Computed values

* CaAgZn2Al [Imm2]: HISS theoretical bandgap 0.0 eV
* GaAlSe3 [Cc]: SCAN+rVV10 (remark: doubtful) reciprocal of the direction-averaged inverse hole effective mass 0.640 m₀
* VZr<sub>2</sub>N<sub>3</sub> [Amm2]: PBEsol bulk resistivity at room temperature 60 uOhm cm
* Co2Sn3 [P-3m1]: LDA atomic volume 17 Å^3/atom